Crystal, Case, Method, Remark, "Surface segregation energy E_seg^surf relative to the antisite in bulk CoSi, antisite on the CoSi fracture surface (negative if bound) [eV]"
Si substituting for Co at the coincidence interface of B20 CoSi(001) with TiN(001), "0.77 nm² per antisite atom, 4:9 surface unit cells, rotation angle 0°, misfit strains of -2.4% and -2.4% taken up by TiN", r2SCAN, "not checked against measurements; an idealized interface, with no sites tried inside the TiN; r2SCAN probably overstates its magnetism; the host has moments that may be an artifact; the interface was relaxed in a higher electronic state", -2.05